First-principles data

Within r2SCAN meta-GGA, O on C's site next to Ti on Si's site in 4H-SiC (P63mc) (4H polytype, charge -1, Cs symmetry) is found to have a mean separation of the defect's oxygen atom from 2 neighbouring silicon atoms of 1.686 angstrom and a total magnetic moment (spin contribution) of 1 μ_B.